First-principles data

At the r2SCAN+rVV10 level, a shorted capacitor of tetragonal (P4mm) PbTiO3 (001) on SrO-ended SrRuO3(001) and under SrO-ended SrVO3(001) (17 cation planes thick, ending in TiO2, cubic perovskite SrRuO3 and cubic perovskite SrVO3 strained to fit the film, abrupt single-domain model, polarized away from the top interface, reached by spontaneous reversal from the opposite polarity) (remark: not checked against measurements) shows an out-of-plane strain at the film center relative to bulk with the same in-plane lattice parameters of -3.3 % and an average out-of-plane polar off-centering of cations relative to anions in the bulk of 0.41 angstrom.